Simulation summary

HSEsol gives tetragonal SrC2 a calculated energy band gap of 2.86 eV.